First-principles data

## Ti13W4N19 (P-3m1)
DFT (r2SCAN) results
heat of formation: -1.43 eV/atom

## MgZnBe2Se4 (Pc)
DFT (r2SCAN) results
heat of formation: -1.02 eV/atom

## YHfN2 (R-3m)
DFT (r2SCAN) results
heat of formation: -1.94 eV/atom

## Mg5Nb4O15 (P-3)
DFT (r2SCAN) results
heat of formation: -2.96 eV/atom

## Al3O3(PO4) (R3m)
DFT (r2SCAN) results
heat of formation: -3.05 eV/atom

## Y6Mg23 (Fm-3m)
DFT (r2SCAN) results
heat of formation: -0.07 eV/atom

## Sr5Si2N6 (C2/c)
DFT (r2SCAN) results
heat of formation: -1.20 eV/atom

## ScNi4Sn (F-43m)
DFT (r2SCAN) results
heat of formation: -0.38 eV/atom

## La16AgBiIn14O48 (P-1)
r2SCANh results
heat of formation: -2.73 eV/atom

## SrPdF4 (I4/mcm)
DFT (r2SCAN) results
heat of formation: -2.85 eV/atom

## Ge2SbTe4 (R-3m)
r2SCAN+rVV10 results
heat of formation: -0.06 eV/atom

## W2Pt5Cu2 (I4/mmm)
DFT (r2SCAN) results
heat of formation: -0.19 eV/atom

## Cs2MgBeAs2 (Ibam)
r2SCAN+rVV10 results
heat of formation: -0.62 eV/atom

## CdBeSe2 (Cc)
r2SCAN+rVV10 results
heat of formation: -0.81 eV/atom

## Mg3SnMo6O16 (R-3m)
DFT (r2SCAN) results
heat of formation: -2.22 eV/atom

## CdZn4Se5 (I-4)
r2SCAN+rVV10 results
heat of formation: -0.80 eV/atom

## Cs2Ge2SiO7 (Cc)
r2SCAN+rVV10 results
heat of formation: -2.24 eV/atom

## Cd4Se3S5 (R3)
DFT (r2SCAN) results
heat of formation: -0.47 eV/atom

## Ca15LaHf15AsO48 (P1)
DFT (r2SCAN) results
heat of formation: -3.56 eV/atom

## HgZnSe2 (Pna2_1)
r2SCAN+rVV10 results
heat of formation: -0.52 eV/atom

## Na2La2Ag(BO3)3 (Ima2)
DFT (r2SCAN) results
heat of formation: -2.68 eV/atom

## CuGa2Al5 (Cmcm)
DFT (r2SCAN) results
heat of formation: -0.01 eV/atom

## In2Zr6P3Se6 (P6_3/m)
DFT (r2SCAN) results
heat of formation: -1.40 eV/atom

## Rb3Ba5TiNb2VO15(O2) (P1)
DFT (r2SCAN) results
heat of formation: -2.86 eV/atom